Calculated properties

hexagonal Ba₉In₃N₂ (space group P6₃/mmc) by r2SCAN meta-GGA → enthalpy of formation -0.54 eV per atom
hexagonal Mg₁₄MnSb (space group P6̄m2) by r2SCAN meta-GGA → enthalpy of formation -0.01 eV per atom
monoclinic CrTe₂I (space group C2/m) by r2SCAN+rVV10 → enthalpy of formation -0.39 eV per atom
tetragonal CaGa₅ (space group I4/mmm) by r2SCAN meta-GGA → enthalpy of formation -0.34 eV per atom
tetragonal ZrRh₄Zn₃ (space group P4/mmm) by r2SCAN meta-GGA → enthalpy of formation -0.68 eV per atom
monoclinic C₂₁H₁₆O₃ (space group P2₁) by r2SCAN+rVV10 → enthalpy of formation -0.13 eV per atom
cubic Ra₂PbSbO₆ (space group Fm3̄m) by r2SCAN meta-GGA → enthalpy of formation -2.11 eV per atom
GdScS2I2 (space group Pmm2) by r2SCAN+rVV10 → enthalpy of formation -1.93 eV per atom
triclinic C₁₂H₉BrCl₃NO (space group P1̄) by r2SCAN+rVV10 → enthalpy of formation -0.14 eV per atom
orthorhombic AgAu₃Zn₂ (space group Cmmm) by r2SCAN meta-GGA → enthalpy of formation -0.17 eV per atom
orthorhombic SmYS₂Cl₂ (space group Pmm2) by r2SCAN+rVV10 → enthalpy of formation -2.53 eV per atom
cubic Zr₄Rh₇Ge₆ (space group Im3̄m) by r2SCAN meta-GGA → enthalpy of formation -0.91 eV per atom